1. orthorhombic SnPdTe in No. 61: r²SCAN B$_{0}$ 83 GPa